Computed values

Crystal  Symmetry  Case  Theory  Remark  Result
Al2O3 (amorphous)  -  one Ar atom, at the bottleneck of one cell, in a ring of 5 Al and 5 O atoms, centered 1.9 Å from the nearest atom of the unperturbed glass, shortest contact Ar–Al 2.46 Å  transition-state theory on r2SCAN+rVV10  not checked against measurements; a learned potential made the glass; bonds of the glass change; uncertain by an order of magnitude or more; a real film may be far more permeable  decadic logarithm of the gas permeability coefficient in mol·m⁻¹·s⁻¹·Pa⁻¹ for that cell at infinite dilution and 25 °C -97.4; decadic logarithm of the gas permeability coefficient in mol·m⁻¹·s⁻¹·Pa⁻¹ for that cell at infinite dilution and 200 °C -66.7; decadic logarithm of the gas permeability coefficient in mol·m⁻¹·s⁻¹·Pa⁻¹ for that cell at infinite dilution and 400 °C -51.2
amorphous phase of In-Ga-Zn-O with 2:1:2 cation stoichiometry  -  O atom (bonded to 1 Ga and 2 Zn at 1.80 to 1.94 Å), non-defective cell, melt-quench realization 4  r2SCAN with semicore states  such values missed their lab check; a learned potential made the glass; the sign means little, as η is near 1  C_Q(¹⁷O) 4.88 MHz
methyl-terminated amorphous SiO2 with residual OH (2.8 Si-CH3 and 1.4 OH per nm²), a model of SiOCH  -  reaction Ru(chd)(CO)3 → Ru(chd)(CO)2* + CO (Ru(chd)(CO)3 = tricarbonyl(1,3-cyclohexadiene)ruthenium) at a full inhibitor layer of bis(dimethylamino)dimethylsilane (bound by SiMe2(NMe2)2 + H* → SiC4H12N* + C2H7N; 0.7 per nm²), in-plane cell area 1.45 nm²  rev-vdW-DF2//r2SCAN+rVV10  not checked against measurements; a spectator ligand has slipped on or left its metal; from a constrained structure, not a true saddle; one patch of a glass that a learned potential made; the constraint may raise the top; the slab may have a lower form; the true top may be higher  ETS − E(separated reactants) 1.93 eV; surface reaction barrier starting from the adsorbed state 2.48 eV; TS energy on the inhibited surface relative to that on the uninhibited surface, each at its best site 0.99 eV
gas-phase dissociation Zn(OMe)2 → Zn(OMe) + OCH3  -  -  B2GP-PLYP-D3(BJ)//ωB97X-D3(BJ)  not checked against measurements  dissociation energy at 0 K 3.54 eV
nickel-doped tetragonal Hf0.5Zr0.5O2 (space group P42/nmc) with Ni on 9.38% of its cation sites and compensating vacancies on 4.69% of its O sites  -  zero stress, one Zr15Hf14Ni3O61 special quasirandom structure (SQS)  r2SCAN+rVV10  not checked against measurements; the tetragonal cell is distorted, and is tetragonal only on average  bulk modulus (Voigt–Reuss–Hill average) 199 GPa; GH 75 GPa
removal of one neutral fluorine atom from gaseous ReOF5⁻ to leave ReOF4⁻  -  -  ωB97M-V//ωB97X-D3(BJ)  not checked against measurements; far from the other functionals  energy of dissociation at 0 K 4.32 eV
a-InGaZnO4  -  O atom (bonded to 1 In, 1 Ga and 2 Zn; 3.94 Å from the defect) at an O vacancy (charge 0; the missing O was bonded to 1 In, 1 Ga and 2 Zn; nearest metals Ga at 1.7 Å, Zn at 1.8 Å, Zn at 2.3 Å, In at 2.4 Å and Zn at 3.2 Å)  r²SCAN  not checked against measurements; a learned potential made the glass; with the core hole its sign may differ  O 1s binding energy shift in the initial-state approximation, relative to the O mean in the pristine film -0.23 eV; initial-state oxygen 1s core-electron binding energy minus that of the same atom without the defect -0.10 eV
clean W(110) surface  -  reaction MoO2Cl2 → MoO2Cl2* (between the inhibitors) at a full inhibitor layer of acetylacetone (enol) (bound by Hacac → C5H7O2* + ½ H2; 2.7 per nm²), in-plane cell area 1.48 nm²  rev-vdW-DF2//r2SCAN+rVV10  not checked against measurements; the top may be a constrained point on the way into the layer  ETS − E(separated reactants) -0.03 eV; surface reaction barrier starting from the adsorbed state 0.49 eV
diamond (C)  -  B interstitial (B_i)  HSE  a lower state may be missing; the guest may have taken a host atom's site; this method missed its lab check  q_min (lowest stable charge state) -2 e
monoclinic HfO2  P21/c  Ce on Hf's site  HSE  not checked against measurements  spectral width of the emission at T = 300 K (h⁺ capture, initial q = -1) 0.69 eV
amorphous phase of In-Ga-Zn-O with 4:2:3 cation stoichiometry  -  Zn atom (bonded to 5 O; to 4 O without the defect; 3.55 Å from the defect) at an O vacancy (charge +2; the missing O was bonded to 2 In, 1 Ga and 1 Zn; nearest metals Zn at 1.8 Å, Ga at 2.5 Å, In at 2.6 Å, In at 2.7 Å and Zn at 3.5 Å)  r²SCAN  such values missed their lab check; a learned potential made the glass; the structure isn't a minimum in HSE06; the sign means little, as η is near 1  ⁶⁷Zn quadrupole coupling constant (C_Q) -18.0 MHz; η (EFG) 0.96
the reaction (CH3)3CNH2* + O* → (CH3)3CNH* + OH* on Mo(110)  -  -  harmonic transition-state theory on r2SCAN+rVV10//rev-vdW-DF2  the same calculation in rev-vdW-DF2 missed its lab check on barriers; a lower minimum lies just before the saddle  log10 of the forward rate constant in site⁻¹ s⁻¹ at 200 °C and unit coverages 3.6; log10 of the forward rate constant in site⁻¹ s⁻¹ at 300 °C and unit coverages 5.1; log10 of the forward rate constant in site⁻¹ s⁻¹ at 400 °C and unit coverages 6.2